Calculated properties

## trigonal Zr₂WMo₃N₆ in P3m1, ε_biax = +1% in the (112̄0) plane
r²SCAN results
mean atomic volume: 10.9 A^3/atom

## PtCuAl4 in I422
EAM (force field) results
mean atomic volume: 16.2 A^3/atom

## Zn2STe in P3m1
r²SCAN results
mean atomic volume: 23.9 A^3/atom

## w-BN in P63mc
PBE+D3(BJ) results
static dielectric constant ε0: 6.8
experimental value: BN (phase not stated): static permittivity = 4.2 (ceramic, at 60 Hz)